Task: estimate the rVV10 result for C₁₈H₁₀Te₄ [No. 2] (at 1.5 gigapascals) (remark: without LO-TO splitting).
Answer: highest Γ-point phonon frequency 3151 1/cm

Q: What does r2SCAN+D3(BJ) give for C₂H₆Se₆ [No. 14] (under uniaxial strain of -1.5% in the [010] direction)?
A: The mh* (harmonic average over directions) is 1.789 m_e, the ΔE vs. the undeformed cell is 0.092 meV per atom and the uniaxial normal stress (compression negative) is -0.166 GPa.

Q: What does DFT-r2SCAN give for Mg₂PSb₃ [No. 36]?
A: The formation energy is -0.09 eV atom⁻¹.

Q: What does DFT-HSE06 give for pyrite-type SnO2 [Pa-3] (+3.38% shear strain between [110] and [001])?
A: The calculated band-gap energy is 2.60 eV.
In the lab, unstrained SnO2 (tetragonal, P42/mnm) shows a band gap of 3.54 eV (300 K).

Task: estimate the MACE-MPA-0 (machine-learned potential) result for V6CSb [R-3].
Answer: lowest zone-center optical phonon frequency (negative if imaginary) 101.0 1/cm

Task: estimate the DFT-r2SCAN result for monoclinic Cu₂SiS₃ [No. 9] (ε_biax = +1.5% in the (001) plane).
Answer: electron band mass 0.25 m_e

Q: What does WC give for BaSr₂Sc₄O₉ [No. 166]?
A: The mh* (harmonic average over directions) is 1.267 m_e.

Task: estimate the rSCAN result for CsVCl3 [P63/mmc].
Answer: highest spin moment of any atom 2.618 μB
Experimentally, it has an ordered moment of 1.9 μB (CsNiCl3 type, single crystal, for V, extrapolated to 0 K).

Q: What does DFT-HSE06 give for Mg₄ZnCdO₆ [No. 5]?
A: The shortest bond length from Cd to its first coordination sphere is 2.252 Å and the d_max from Cd to its first coordination shell is 2.299 Å.

Task: estimate the DFT-r2SCAN result for Y₂Ni₃ZnGe₄ [No. 115] (at 8 gigapascals).
Answer: a 3.976 Å, lattice constant c 9.692 Å, crystallographic density Dx 7.694 g/cm³, nearest-neighbor distance averaged over all atoms 2.459 Å, shortest bond length from Ge to its first coordination sphere 2.273 Å and d_max from Ge to its first coordination shell 2.425 Å

Task: estimate the mBEEF result for TaW₂Se₄Te₂ [No. 156].
Answer: electronic density of states near the Fermi level (within about 0.2 eV) 0.517 states/eV per atom

Task: estimate the DFT-PBEsol result for KBiSn2O6 [R3].
Answer: K0 125 GPa